Simulation summary

Mn3Fe2Co2 [Fmmm] by DFT (r2SCAN) => first-shell Co bond distance (max.) 2.981 Å